First-principles data

## TiGeO₄ (C2/m)
HSE06 hybrid DFT results
shortest distance between two atoms: 1.876 Å

## Zn₄Cd₂MgS₇ (Cm)
r2SCAN+D3(BJ)-ATM results
theoretical widest gap near the Fermi level: 2.382 eV
theoretical gap between filled and empty levels: 2.382 eV

## Cu3Au-type SnNi₃, rhenium-on-tin substitution, 1 in 8
r2SCAN meta-GGA results
lattice constant a: 3.674 Å
mean distance from the doped site to its 12 nearest neighbours: 2.519 Å
change in volume per atom: -1.177 %

## Pt₃Fe₂ (Fdd2), (010) surface, 6.5 Å film
BLYP results
remark: doubtful: it includes the strain energy of another functional's geometry
surface energy: 1.69 J/m2